Co3Pt (space group Cmmm) / r²SCAN / plasma frequency: 6.36 eV / rms band velocity at the Fermi level: 5.19 ×10⁵ m/s / interconnect figure of merit ρλ: 8.05 ×10⁻¹⁶ Ω m² / min. plasma freq.: 5.97 eV / highest plasma frequency ωp in any direction: 6.62 eV / resistivity scaling figure of merit ρλ for the best axis: 6.81 ×10⁻¹⁶ Ω m²
Zr3Mg5 (space group P4/mmm) / r²SCAN / Bader volume averaged over Mg sites: 20.1 Å³ / Bader volume averaged over Zr sites: 26.9 Å³
Cr2S3O12 (space group P2_1/c) / HSE06 / calculated smallest direct band-gap energy Eg,dir: 4.78 eV
OsLi7O6 (space group P1) / r²SCAN / electron effective mass in a direction tilted 3 degrees from the c axis: 3.0 m_e / me* at 2° from b: 6.1 m_e
Sn3InAg (space group C2/m) / r²SCAN / ε″ (interband, 0.5 eV): 162 / ε″ (interband, 0.75 eV): 91 / ε″ (interband, 1 eV): 62 / ε″ (interband, 1.25 eV): 47 / ε″ (interband, 1.5 eV): 42 / ε″ (interband, 2 eV): 28
VTi2Sr3O9 (space group C2/m) / r2SCAN+U / first-order pressure coefficient of the electronic gap: -19.0 meV/GPa / calculated bandgap volume deformation potential αV: 3.46 eV / calculated hydrostatic deformation potential of the lowest direct gap (dE/d ln V): 3.42 eV / d ln M/d ln V: 0.72 / K: 182 GPa
ZnPdNiMg (space group F-43m) / r²SCAN / ε″ (interband, 3 eV): 7.7 / ε″ (interband, 5 eV): 5.1
Sc4SbAs2Se (space group P2/m) / r²SCAN / number of electrons in occupied 3d states per Sc atom: 1.8 / DOS-weighted average of E − EF over occupied Sc 3d states: -3.01 eV / number of electrons in occupied 5s states per Sb atom: 1.6 / DOS-weighted average of E − EF over occupied Sb 5s states: -9.86 eV / number of electrons in occupied 5p states per Sb atom: 4.0 / DOS-weighted average of E − EF over occupied Sb 5p states: -2.87 eV
SnI4 (space group P-43m), Mössbauer hyperfine parameters of 119Sn / r2SCAN+rVV10 / Sn IS vs. CaSnO3 or SnO2: 1.55 mm/s / quadrupole splitting ΔEQ of Sn: 0.00 mm/s
VTa3O8 (space group Cm) / r2SCAN+U / maximum spin moment within an atomic sphere: 2.00 μB
UB2O6 (space group C2/c) / r2SCAN shifted to the HSE06 gap with spin–orbit coupling / refractive index in the long-wavelength limit: 1.75 / high-frequency dielectric constant ε∞: 3.07 / real refractive index (589 nm): 1.78 / static electronic birefringence: 0.098 / Δn(589 nm): 0.095 / Abbe coefficient: 43
Mg2AlSi2 (space group P-1) / r²SCAN / reflectance at 450 nm: 61 % / reflectance at 550 nm: 55 % / reflectance at 633 nm: 53 % / reflectance at 650 nm: 53 %
GaCuNiMg (space group F-43m) / r²SCAN / DOS(EF): 0.36 per eV per atom
Sc3Ta2NbC6 (space group C2/m) / r²SCAN / number of electrons in occupied 3d states per Sc atom: 1.8 / number of electrons in occupied 5d states per Ta atom: 3.5 / number of electrons in occupied 4d states per Nb atom: 3.8 / number of electrons in occupied 2p states per C atom: 3.3 / DOS-weighted average of E − EF over occupied C 2p states: -2.87 eV
BaAg2AsS4 (space group I222) / r2SCAN+rVV10 (remark: elastically unstable) / mass per unit volume: 4.83 g/cm3
Co4LuBaO7 (space group Pna2_1) / r2SCAN+U / heat of formation: -2.05 eV/atom
WTa3B4 (space group Amm2) / r²SCAN / calculated E_gap with SO coupling: 0.00 eV
Hf3Ge2 (space group P4/mbm) / r²SCAN / DOS(EF): 0.60 per eV per atom
Cu3Y2RbS5 (space group Cmcm) / r²SCAN / conduction-band density-of-states effective mass: 0.99 m_e / conduction band effective density of states Nc at 300 K: 2.5e+19 cm^-3 / energy separation to the next conduction band: 0.00 eV / mh: 1.6 m_e / hole DOS effective mass: 2.3 m_e / effective valence band density of states (300 K): 8.6e+19 cm^-3
C8H18N4O4 (space group P2_1/c) / r2SCAN+rVV10 / electron m* (∥ b): 2.3 m_e / effective electron mass in the c direction: 4.8 m_e
GaNa3S3 (space group P2_1/c) / r2SCAN shifted to the HSE06 gap / refractive index in the long-wavelength limit: 1.98 / high-frequency dielectric constant ε∞: 3.92 / real refractive index (589 nm): 2.05 / static electronic birefringence: 0.031 / Δn(589 nm): 0.036 / Abbe coefficient: 20
Ga3RuZr3Ge2 (space group P-62m) / r²SCAN / Ru quadrupolar coupling constant CQ (absolute value): 23.6 MHz / highest ν_NQR(Ru): 7.08 MHz / gallium electric field gradient (Vzz): -9.64 ×10²¹ V/m² / EFG asymmetry parameter η at the Ga site: 0.18 / Ga quadrupolar coupling constant CQ (absolute value): 39.8 MHz / highest ν_NQR(Ga): 20.0 MHz
Mg5La3 (space group Cmmm) / r²SCAN / abs. cross section per particle volume (small sphere in water, 400–700 nm): 20 μm²/μm³ / abs. cross section per particle volume (small sphere in water, 700–1350 nm): 5.5 μm²/μm³
BeZnSe2 (space group P-4m2) / r²SCAN / single-crystal elastic constant C11: 132 GPa / single-crystal elastic constant C12: 27.6 GPa / single-crystal elastic constant C13: 54.0 GPa / single-crystal elastic constant C33: 112 GPa / single-crystal elastic constant C44: 51.9 GPa / single-crystal elastic constant C66: 27.3 GPa